First-principles data

Mn1 Rh1 Te1(110) surface in F-43m, 10.7 Å slab; HSE; vacuum work function: 4.52 eV
Ge3 Ti5 in P6_3/mcm, lutetium substitutional on titanium (15-fold site), 1 in every 20 substituted; HSE; average DOS within approximately ±0.4 eV of the Fermi level: 0.429 states/eV per atom
Ba1 Ga2 O7 Sb2 in R32; r²SCAN; volume: 18.1 Å³/atom
Mg4ZnCdO6 in C2; PBEsol+D3(BJ) (remark: doubtful: it includes the strain energy of another functional's geometry); energy of mixing ΔE_mix (reference states: Mg2ZnO3 and Mg2CdO3, both in space group C2/c): 9.720 meV per atom
Co1 Fe2 Ni5 in Pbam, neutral nickel-site vacancy (site 2 of 3), 32-site supercell; GGA-PBEsol; average DOS within approximately ±0.4 eV of the Fermi level: 0.839 states/eV per atom; spin polarization near E_F: -49.29 %; net magnetic moment of the simulation cell (spin only): 40.35 μB; largest on-site spin moment: 2.866 μB
Mn2 Ni1 O8 in P-3; LDA+U+SOC; largest on-site spin moment: 1.590 μB; highest atom-resolved orbital moment m_L in absolute value: 0.221 μB
SrMg2PtIn in I4mm, (100) surface, 6.6 Å film; GGA-PBEsol; average DOS within approximately ±0.2 eV of the Fermi level: 0.597 states/eV per atom
Ge2 S3 Sb1 in P-1; HISS; average DOS within approximately ±0.4 eV of the Fermi level: 0.160 states/eV per atom